Calculated properties

| compound | symmetry | case | theory | remark | result |
|---|---|---|---|---|---|
| rhombohedral PtIn2GeO6 | #146 | - | vdW-DF2 | - | calculated smallest direct gap 0.911 eV |
| trigonal VSiC2 | #156 | -1% [11-20] uniaxial strain | LDA | - | density of states within about 0.4 eV of the Fermi level 0.387 states/eV per atom |
| tetragonal magnesium copper aluminum telluride Mg2CuAlTe4 | #121 | - | HSE06 | - | calculated band gap 2.52 eV |
| orthorhombic Ca3ScNSb2 | #71 | uniaxial [010] strain of +1%, laterally clamped | HSE06 | - | calculated band gap 0.41 eV |
| ε-cobalt monosilicide | - | - | PBEsol | - | volume 10.5 Å³ per atom |
| tetragonal vanadium germanide V8Ge | #139 | - | BEEF-vdW | - | volume 13.6 Å³ per atom |
| monoclinic AgAuGeO2 | #15 | - | SevenNet-0 (machine-learned potential) | doubtful: it relaxed to a cell whose proportions differ from the given one's by over 8% | bulk modulus 38 GPa |
| rhombohedral B3Al5Sb7As | #160 | - | HSE06 | - | calculated band gap 0.34 eV |
| orthorhombic zirconium chromium antimonide ZrCrSb | #62 | - | MACE-MPA-0 (machine-learned potential) | - | bulk modulus 109 GPa |
| trigonal ordered Ga0.625Al0.375Te0.375Se0.625 | #156 | under 0.5 GPa pressure | HSE06+D3 | - | mean electron mass 0.50 electron masses |
| orthorhombic intermetallic BaIn2 | #74 | - | MACE-MPA-0 (machine-learned potential) | - | energy of formation -0.49 eV per atom |
| rhombohedral intermetallic Y4PdAu2Zn | #166 | - | optB86b-vdW | - | density of states within about 0.2 eV of the Fermi level 0.611 states/eV per atom |